With r2SCAN meta-GGA, we obtain for the (110) surface of rock-salt TiN [Fm-3m] (13.4 Å film) a WF of 3.0 eV. In the lab, TiN (Fm-3m) shows a work function of 4.6 eV.

Calculations on the (100) surface of ScAuGe [P4/nmm] (7.1 Å film) with DFT (PBEsol) yield a WF of 3.8 eV.

Calculations on the (0001) surface of hexagonal diamond Sn [P63/mmc] (15.1 Å film, hydrogen-capped) with DFT (PBEsol) yield a WF of 4.4 eV.

With PBE+D3(BJ), we obtain for a sheet of HfSTe [P3m1] (thickness of 2 layers) (remark: doubtful) a WF of 4.8 eV.

With HSE06 hybrid DFT, we obtain for the (100) surface of BiCuSeO [P4/nmm] (5.8 Å film) (remark: doubtful: the step to a band edge, which was taken from another method's bands, may not hold here) a WF of 4.1 eV.

Calculations on a sheet of 1T-TiSe2 [P-3m1] (1 layer) with rev-vdW-DF2 yield a WF of 5.5 eV.

With optB88-vdW, we obtain for a (111)-oriented surface of bcc Fe (4.0 Å thick) a WF of 3.8 eV. Experimentally, it has a work function of 4.81 eV (bcc, single crystal, (111) face, photoemission).

With DFT (PBEsol), we obtain for a (010)-oriented surface of ordered NiGe0.5Si0.5 [Pmc2_1] (16.9 Å thick) a WF of 4.5 eV.

Calculations on a (100)-oriented surface of ordered Hf0.25Zr0.75N [Imm2] (6.3 Å thick) with DFT (PBEsol) yield a WF of 3.8 eV.

With r2SCAN meta-GGA, we obtain for a (010)-oriented surface of oP10-FeB4 (10.5 Å thick) a WF of 5.9 eV.

Calculations on the (110) surface of Fe2CoNiB2 [Fmm2] (5.3 Å film) with DFT (PBEsol) yield a WF of 4.6 eV.

With r2SCAN+rVV10, we obtain for a sheet of GeSb2SeTe3 [R3m] (thickness of 2 layers) (remark: doubtful) a WF of 4.1 eV.

With DFT (PBE), we obtain for a (0001)-oriented surface of TaGeSi [P3_212] (6.6 Å thick) a WF of 4.5 eV.

With r2SCAN meta-GGA, we obtain for a (10-10)-oriented surface of Ti3CN2 [P-3m1] (7.9 Å thick) a WF of 4.0 eV.

With DFT (PBE), we obtain for the (001) surface of rock-salt AlAs [Fm-3m] (15.8 Å film) a WF of 4.6 eV.

Calculations on a (001) film of Ni4HfAs2 (~8 Å thick, indexed on the ordered crystal's axes) with revPBE yield a WF of 4.3 eV.

Calculations on a (10-10)-oriented surface of IrMn3 [P6_3/mmc] (4.5 Å thick) with DFT (PBEsol) (remark: doubtful) yield a WF of 5.1 eV.

Calculations on a (010)-oriented surface of Nb2CN [Pmmn] (8.8 Å thick) with DFT (PBEsol) yield a WF of 3.4 eV.

Calculations on a (10-11)-oriented surface of GeSb2Te4 [R-3m] (11.0 Å thick) with DFT (PBEsol) yield a WF of 4.4 eV.

With DFT (PBEsol), we obtain for the (100) surface of IrPdSi2 [Pmn21] (5.2 Å film) a WF of 4.9 eV.

Calculations on a (110)-oriented surface of NbP [I4_1md] (7.0 Å thick) with rSCAN yield a WF of 4.0 eV.

With DFT (PBEsol), we obtain for a (001) film of HfC (~12 Å thick) a WF of 4.3 eV.

Calculations on a (110)-oriented surface of CuNiSi [F-43m] (7.6 Å thick) with revPBE yield a WF of 4.2 eV.

Calculations on a sheet of SnTiSe4 [P2/m] (thickness of 2 layers) with DFT (PBEsol) yield a WF of 5.8 eV.

With vdW-DF-C09, we obtain for a (100)-oriented surface of Cu4AgCo2 [C2/m] (10.5 Å thick) a WF of 4.6 eV.

With DFT (PBEsol), we obtain for the (11-20) surface of B2NP [R3m] (4.3 Å film) a WF of 5.5 eV.

With DFT (PBE), we obtain for the (100) surface of FeSeS [Pmn21] (5.2 Å film) (remark: doubtful) a WF of 4.9 eV.

With DFT (PBE), we obtain for a (100)-oriented surface of NiHfSi2 [Pmn2_1] (5.8 Å thick) a WF of 4.3 eV.

With RPBE, we obtain for a (100)-oriented surface of monoclinic WP2 (7.4 Å thick) a WF of 4.6 eV.

With DFT (PBEsol), we obtain for a (010) film of MoTa (t_film ≈ 14 Å, surface ∥ parent {110}_cubic, outermost Ta → Nb) a WF of 4.6 eV.

Calculations on a sheet of WNbS4 [Cm] (number of layers: 1) with PBE+D3(BJ) yield a WF of 5.9 eV.

With DFT-LDA, we obtain for a (001) film of Al (thickness ~10 Å, In replacing the outermost Al atoms) (remark: doubtful) a WF of 4.1 eV.